At the PBEsol on HSE06 geometries level, a pair made of a carbon-for-oxygen substitution and a fluorine-for-oxygen substitution in polar orthorhombic HfO2 (space group Pca21, #29) (charge 0, spin 1/2, on the O site with 3 Hf at a mean 2.10 Å and the O site with 4 Hf at a mean 2.18 Å, about C1 symmetry, nucleus: Hf with 6 O at 2.04 to 2.29 Å and 1 C at 2.23 Å, 2.23 Å from the atom with the most spin) (remark: this charge is never the stable one; the electron may be partly the host's own; the isotropic part lacks core polarization) shows an isotropic hyperfine coupling constant of ¹⁷⁷Hf of 39.9 MHz and a dipolar ¹⁷⁷Hf hyperfine coupling constant T (A∥ = a_iso + 2T) of 6.14 MHz.